Computed values

compound	symmetry	method	formation energy [eV per atom]
Mg3Ag	P63/mmc	SevenNet-l3i5 (machine-learned potential)	-0.12
Al2PCl	Pmn21	SevenNet-0+D3(BJ) (machine-learned potential)	-0.57
AgW3	Fm-3m	revPBE	0.69
Pt3Ni3Ge2Si	Pm	PET-OMat-S (machine-learned potential)	-0.42